DFT results

Calculations on NaAsF6 (Fm-3m) with r2SCAN meta-GGA yield a mean atomic volume of 16.1 A^3/atom.
With r2SCAN+rVV10, we obtain for BiInS2 (P21/m, no. 11) a net magnetic moment μ of 0.00 μB/atom.